{"compound": "ordered Hg0.5Zn0.5F3", "space_group": "P-1", "method": "DFT-r2SCAN", "states at the Fermi level per eV per atom of its element (Hg 5d)": 0.33, "states at the Fermi level per eV per atom of its element (Zn 3d)": 0.11, "states at the Fermi level per eV per atom of its element (F 2p)": 0.15}
{"compound": "La2MnIr4P3", "space_group": "P-4m2", "method": "DFT-r2SCAN", "states at the Fermi level per eV per atom of its element (La 5d)": 0.62, "states at the Fermi level per eV per atom of its element (La 4f)": 0.094, "states at the Fermi level per eV per atom of its element (Mn 3d)": 0.63, "states at the Fermi level per eV per atom of its element (Ir 5d)": 0.31, "states at the Fermi level per eV per atom of its element (P 3p)": 0.22}
{"compound": "ZrNi5Al2", "space_group": "I4/mmm", "method": "DFT-r2SCAN", "states at the Fermi level per eV per atom of its element (Zr 4d)": 0.23, "states at the Fermi level per eV per atom of its element (Ni 3d)": 0.30, "states at the Fermi level per eV per atom of its element (Al 3p)": 0.24}
{"compound": "CrCo2Ir", "space_group": "Cmcm", "method": "DFT-r2SCAN", "states at the Fermi level per eV per atom of its element (Cr 3d)": 0.53, "states at the Fermi level per eV per atom of its element (Co 3d)": 0.60, "states at the Fermi level per eV per atom of its element (Ir 5d)": 0.33}
{"compound": "La5B3O13", "space_group": "P6_3/m", "method": "DFT-r2SCAN", "states at the Fermi level per eV per atom of its element (La 5d)": 0.062, "states at the Fermi level per eV per atom of its element (La 4f)": 0.052, "states at the Fermi level per eV per atom of its element (B 2p)": 0.003, "states at the Fermi level per eV per atom of its element (O 2p)": 0.76}
{"compound": "ordered Y3BiTe0.5Se1.5", "space_group": "C2/m", "method": "r2SCAN+rVV10", "states at the Fermi level per eV per atom of its element (Y 4d)": 0.58, "states at the Fermi level per eV per atom of its element (Bi 6s)": 0.004, "states at the Fermi level per eV per atom of its element (Bi 6p)": 0.12, "states at the Fermi level per eV per atom of its element (Te 5s)": 0.006, "states at the Fermi level per eV per atom of its element (Te 5p)": 0.063, "states at the Fermi level per eV per atom of its element (Se 4p)": 0.048}
{"compound": "ErPd2Ge", "space_group": "Pnma", "method": "DFT-r2SCAN", "states at the Fermi level per eV per atom of its element (Er 5d)": 0.37, "states at the Fermi level per eV per atom of its element (Pd 4d)": 0.15, "states at the Fermi level per eV per atom of its element (Ge 4s)": 0.016, "states at the Fermi level per eV per atom of its element (Ge 4p)": 0.33}
{"compound": "Sr2Au2Sn", "space_group": "C2/c", "method": "DFT-r2SCAN", "states at the Fermi level per eV per atom of its element (Sr 4d)": 0.24, "states at the Fermi level per eV per atom of its element (Au 5d)": 0.041, "states at the Fermi level per eV per atom of its element (Sn 5s)": 0.028, "states at the Fermi level per eV per atom of its element (Sn 5p)": 0.21}
{"compound": "Co2Zn", "space_group": "C2/m", "method": "DFT-r2SCAN", "states at the Fermi level per eV per atom of its element (Co 3d)": 0.40, "states at the Fermi level per eV per atom of its element (Zn 3d)": 0.010}
{"compound": "La2Cu3Ga4Al", "space_group": "P-4m2", "method": "DFT-r2SCAN", "states at the Fermi level per eV per atom of its element (La 5d)": 0.74, "states at the Fermi level per eV per atom of its element (La 4f)": 0.074, "states at the Fermi level per eV per atom of its element (Cu 3d)": 0.12, "states at the Fermi level per eV per atom of its element (Ga 4s)": 0.030, "states at the Fermi level per eV per atom of its element (Ga 4p)": 0.35, "states at the Fermi level per eV per atom of its element (Al 3p)": 0.16}
{"compound": "Co2Al2Si", "space_group": "P-3m1", "method": "DFT-r2SCAN", "states at the Fermi level per eV per atom of its element (Co 3d)": 1.02, "states at the Fermi level per eV per atom of its element (Al 3p)": 0.23, "states at the Fermi level per eV per atom of its element (Si 3p)": 0.19}
{"compound": "Cs3Np3SnS8", "space_group": "R-3m", "method": "r2SCAN+rVV10", "states at the Fermi level per eV per atom of its element (Np 6d)": 0.15, "states at the Fermi level per eV per atom of its element (Np 5f)": 0.72, "states at the Fermi level per eV per atom of its element (Sn 5s)": 0.55, "states at the Fermi level per eV per atom of its element (Sn 5p)": 0.018, "states at the Fermi level per eV per atom of its element (S 3p)": 0.18}